Simulation summary

We ran PET-MAD-S 1.6 (machine-learned potential) on a substitutional Nb impurity at the Ta site (NbTa) (15-fold site) in μ-phase Ta7Ni6 (1/28 substitution) and found that its ΔE_sub is 0.10 eV. We ran r²SCAN on the (10-11) surface of rhombohedral Ti7Cr6 (R-3m, No. 166) (thickness t = 8.2 Å) and found that its workfunction is 3.78 eV. When a freestanding sheet of monoclinic ZrTiI4 (Cm, No. 8) (3 ML) is calculated with LDA (remark: doubtful), the ionization potential is 4.19 eV. When the (100) surface of Ti4Ta4W3 (C2/m) (14.4 Å film) is calculated with optPBE-vdW (remark: doubtful: it includes the strain energy of another functional's geometry), the surface energy γ is 2.12 J m-2.